Computed values

Mn_Ti in tetragonal SrTiO3 (net spin 4 μB at charge -1 and 5 μB at charge -2) was studied in DD-r²SCAN (remark: depends on the cell's size; may include a distortion of the host itself), where its (2-/1-) defect level above the top of the valence band equals 2.91 eV and its (2-/1-) defect level below the bottom of the conduction band equals 0.84 eV.
the fcc Ir Σ3(112)[1-10] symmetric tilt GB with Ag solute (substituting for Ir, 5.52 solute atoms per nm²) was studied in DFT (r2SCAN), where its shortest Ag-Ir contact equals 2.71 Å, its d_min(Ag-Ag) equals 2.72 Å, its Ag solute Bader net charge equals 0.19 e and its Δδn (normal expansion, relative to clean GB) equals 0.09 Å.
Within HSE06 on r²SCAN geometries, a Ga atom (bonded to 4 O at 1.82 to 1.88 Å) (the lower in coupling of 2 such) in amorphous oxide of Ga and Zn in the atomic ratio 2:1 (defect-free, quenched sample 8) (remark: such values missed their lab check; a learned potential made the glass) is found to have a ⁷¹Ga quadrupole coupling constant (C_Q) of -19.8 MHz.
An N atom (in C6H6N; bonded to H and C, and to Si of the surface) of reacted aniline (split into C6H6N (on Si) and H (on N)) on bare β-Si3N4(10-10) (coverage 0.76 per nm²) was studied in r²SCAN ΔSCF on r²SCAN+rVV10 geometries (remark: its lab check passed, but had no case like this; other products may be lower), where its EB(N 1s) (adsorbate-free surface E_vac = 0, calibrated to one experimental line) equals 405.06 eV, its N 1s core-level shift with respect to the substrate line equals 1.55 eV, its initial-state contribution to the N 1s core-level shift relative to the substrate peak equals 0.97 eV and its screening component of the substrate-referenced nitrogen 1s binding-energy shift equals 0.58 eV.
Within DFT-LDA, N,F-codoped polar orthorhombic HfO2 (Pca2_1) with N on 1.56% and F on 1.56% of the anion sites (stress-free, Hf32O62NF cell, uniform polarization reversal with oxygen crossing the cation planes, through Pbcm) (remark: not checked against measurements) is found to have an energy barrier for polarization reversal of 159.6 meV per formula unit, a total energy change on polarization reversal with the dopant configuration frozen of 3.2 meV per formula unit and a Ps = ΔP/2 along the c axis of 66.8 μC/cm².
Within binary-encounter-Bethe (BEB) theory on G0W0 levels//ωB97X-D3(BJ), gaseous GaMe(hfac) (name: (hexafluoroacetylacetonato)(methyl)gallium) (remark: not checked against measurements) is found to have a total electron-impact ionization cross section Q_ion(50 eV) of 20.3 Å², a total electron-impact ionization cross section Q_ion(70 eV) of 23.2 Å², a total electron-impact ionization cross section Q_ion(100 eV) of 24.2 Å², a total electron-impact ionization cross section Q_ion(200 eV) of 21.5 Å², a total electron-impact ionization cross section Q_ion(500 eV) of 13.9 Å² and a total electron-impact ionization cross section Q_ion(1000 eV) of 8.84 Å².
C_Y in rhombohedral YOF was studied in DD-RSH-CAM (remark: the host's gap may be too wide; this method missed its lab check), where its (4-/3-) defect level above the top of the valence band equals 6.88 eV and its (4-/3-) defect level below the bottom of the conduction band equals 1.64 eV.
CH3NCH2 adsorbed on Al/Cu-terminated θ-CuAl2 (101) slab was studied in RPBE//rev-vdW-DF2 (remark: the same calculation in rev-vdW-DF2 missed its lab check), where its Ead (negative = bound) equals -0.69 eV and its E_form (ref. CH4(g), NH3(g), H2(g)) equals 2.63 eV.